1. AgPt2 (001) surface (P21/m), d_slab = 8.3 Å: DFT (PBEsol) calculated bandgap 0.00 eV
2. CoRuSc2 (110) surface (P4/mmm), d_slab = 6.6 Å: HISS calculated bandgap 0.00 eV